When AgRbS3U (Cmcm) is calculated with r2SCAN meta-GGA, the D_calc is 5.51 g/cm3 and the E_coh is 4.41 eV atom⁻¹. We ran r2SCAN+rVV10 on LaRbSe2 (R-3m) and found that its D_calc is 4.72 g/cm3, its formation energy with respect to competing phases is -141 meV atom⁻¹ and its E_coh is 4.70 eV atom⁻¹. When TlGeBr3 (Pnma) is calculated with r2SCAN+rVV10, the D_calc is 5.79 g/cm3, the formation energy with respect to competing phases is -13 meV atom⁻¹ and the E_coh is 2.92 eV atom⁻¹. When sulvanite-type copper tantalum selenide (P-43m) is calculated with r2SCAN+rVV10, the D_calc is 6.45 g/cm3, the formation energy with respect to competing phases is -68 meV atom⁻¹ and the E_coh is 4.51 eV atom⁻¹. When AgAs3CrK4 (P2_1/m) is calculated with r2SCAN meta-GGA, the D_calc is 3.23 g/cm3 and the E_coh is 2.51 eV atom⁻¹. When In5SnSb3Te (P1) is calculated with r2SCAN+rVV10, the D_calc is 5.60 g/cm3, the formation energy with respect to competing phases is 10 meV atom⁻¹ and the E_coh is 2.96 eV atom⁻¹. We ran DFT (PBE) on half-Heusler LiMgSb (F-43m) and found that its D_calc is 3.44 g/cm3, its formation energy with respect to competing phases is -76 meV atom⁻¹ and its E_coh is 2.51 eV atom⁻¹. When BaNaSb (P-62m) is calculated with BEEF-vdW, the D_calc is 4.30 g/cm3. When Co6Sn5Y3 (Immm) is calculated with r2SCAN meta-GGA, the D_calc is 7.57 g/cm3, the formation energy with respect to competing phases is 153 meV atom⁻¹, the E_coh is 4.32 eV atom⁻¹ and the electronic density of states at the Fermi level N(E_F) is 0.48 per eV per atom. We ran r2SCAN+rVV10 on Br7Rh3Te (P3m1) and found that its D_calc is 5.83 g/cm3, its formation energy with respect to competing phases is 10 meV atom⁻¹ and its E_coh is 3.30 eV atom⁻¹. As measured, VO (cubic, Fm-3m) has a cohesive energy of 6.1555 eV per atom (0 K). As measured, VO (rock salt, Fm-3m) has a density of 5.55 g/cm³ (298.15 K, highly defective lattice, about 15% below X-ray density, pyknometry). We ran r2SCAN meta-GGA on vanadium monoxide (VO) (Cmcm) and found that its D_calc is 5.71 g/cm3 and its E_coh is 5.98 eV atom⁻¹. We ran r2SCAN meta-GGA on DyMo6S8 Chevrel phase and found that its D_calc is 6.06 g/cm3, its formation energy with respect to competing phases is -27 meV atom⁻¹ and its electronic density of states at the Fermi level N(E_F) is 0.38 per eV per atom.